Computed values

With r²SCAN+rVV10, we obtain for Al0.67Sc0.33N:Lu (4.17 cat%), layered hexagonal structure with the layers fixed flat (no applied stress, one SQS realization with cell contents Al30Sc16Lu2N48) (remark: not checked against measurements) a relative energy (wurtzite phase = 0) of 76.7 meV per formula unit.